Simulation summary

| Compound | Symmetry | Case | Theory | Formation energy with Fermi level at valence band top (charge 0) [eV] | Formation energy with Fermi level at valence band top (charge -1) [eV] |
|---|---|---|---|---|---|
| C20H4F10O6 | P21/c | C-site vacancy, site 4e at 0.33 0.7 0.42, in the growth that favours it most | r²SCAN+rVV10 with HSE06 band edges | -0.05 | 3.45 |